Calculated properties

r²SCAN gives Mn₄ZnS₅ [I4̄m2, No. 119] a bulk modulus B0 of 63 GPa. r²SCAN predicts that GaRuO4 [I41md] has a bulk modulus B0 of 228 GPa. r2SCAN+rVV10 gives NaLiC2O4·8H2O [P-1] a bulk modulus B0 of 21 GPa. r2SCAN+rVV10 predicts that OsHfTe [F4̄3m, No. 216] has a bulk modulus B0 of 172 GPa. r²SCAN predicts that Cr₃V₁₃Ta₄B₁₆ [Pmmm, No. 47] has a bulk modulus B0 of 267 GPa. r²SCAN predicts that GaZrMn₂ [Fm3̄m, No. 225] has a bulk modulus B0 of 91 GPa. r²SCAN gives V9Cr3Cu3Ga4SiC4 [R3] (no spin) a bulk modulus B0 of 221 GPa. LDA gives Ga₂MoAs₄ [P6̄m2, No. 187] a bulk modulus B0 of 92 GPa.